Simulation summary

Hg2FI in I4mm | r2SCAN | volume: 30.6 Å³ per atom
WMoO6 in Pm, -3% biaxial strain in the (001) plane | PBE0@PBE | calculated band-gap energy: 3.19 eV
La2NiInSb4 in P-4m2 | PBE | mass density: 7.361 g/cm³ | average nearest-neighbor distance: 3.046 Å | length of lattice vector a: 4.416 Å | cell parameter along the c axis: 10.85 Å | average distance from the In site to its 4 nearest neighbors: 2.884 Å
Na$_4$BrCl$_3$ in Pm-3m, cubic, under biaxial strain of +3% in the (001) plane | revPBE+D3(BJ) | energy difference ΔE with respect to the unstrained lattice: 8.102 meV atom⁻¹ | average in-plane stress (tensile positive): 1.739 GPa